First-principles data

* AgGaSTe (R3m): r²SCAN+D3(BJ) (remark: doubtful) mean distance to the closest neighbouring atom 2.636 Å, c-axis lattice parameter 20.29 Å, ⟨d_NN⟩ (Ag site, 4-fold coordination) 2.614 Å
* CoCu3Al4 (P4/mmm): revTPSS N(E) within ~0.2 eV of E_F 0.255 states/eV per atom, spin polarization ratio near the Fermi energy -1.52 %, largest local spin magnetic moment μ_spin 0.629 Bohr magnetons
* C5H5NTe3 (P-1), at a pressure of 3 GPa: HSE06+D3(BJ) theoretical minimum direct band gap 0.709 eV
* VCrO2 (R-3m), spins 120° spiral: WC net magnetic moment μ 0.00 μB/atom